r2SCAN+rVV10 gives RuO4/fluorinated β-Ga2O3(010) (F_t 2.9 nm⁻², F_br 8.7 nm⁻²) (associative (non-dissociative) adsorption at 0.73 nm⁻²) (remark: the surface is metastable, as it has a lower form) a closest bonding distance of adsorbate O to surface Ga of 2.01 angstrom and a largest change in Ru–O bond distance upon adsorption of 0.049 angstrom.